According to r2SCAN+rVV10 with HSE06 band edges, trigonal PtSe2(0001) on zircon-type NbBO4(100) (remark: this method failed a lab check: a barrier's change between two metals on one substrate) has a ΦBn of 0.52 eV and a ΦBp of 3.78 eV. According to r2SCAN+rVV10, monolayer SnS/NiSi2(111) has an unrelaxed W_sep of 0.922 J m⁻², an interface distance d of 2.528 Å, a WF of the contact of 4.758 eV and a vacuum level (VL) shift due to the added sheet of -0.697 eV.